Simulation summary

monoclinic ordered Sc0.25In0.25Ga0.25Al0.25N in Pm, no. 6; rSCAN; ΔH_mix relative to ScIn2AlN4 (Pm) and ScGa2AlN4 (Pm) 38.79 meV atom⁻¹